Calculated properties

O vacancy with added NH near the a-SiO2/a-InGaZnO4 interface, d_int = 0.8 Å (in a-InGaZnO4, from interface #1) / DFT-HSE06 (remark: one site in one model; includes a wider rearrangement of the stack; this method missed its lab check) / +2/0 trap level above the valence band edge of amorphous InGaZnO4: 1.34 eV
tin substituting for gallium together with added fluorine near the amorphous Al2O3/amorphous InGaZnO4 interface, d_int = 0.6 Å (in a-InGaZnO4, from interface #1) / DFT-HSE06 (remark: one site in one model; a metastable level; includes a wider rearrangement of the stack; this method missed its lab check) / +2/+1 trap level above the valence band edge of amorphous InGaZnO4: 1.41 eV
hydrogen interstitial near the heterointerface of an amorphous HfO2 film on amorphous InGaZnO4, host a-InGaZnO4, depth from interface 1: 1.9 Å, bonded neighbors: 1 O at q = +1, 1 O at q = -1 / TASK (remark: one site in one model; a metastable level in HSE06; the glass itself may hold the carrier; the H stays a proton, with its electrons on the stack's own atoms; a charge may be bound only by the small cell; the same calculation in HSE06 missed its lab check) / 0/-1 trap level above the valence band edge of amorphous InGaZnO4: 2.46 eV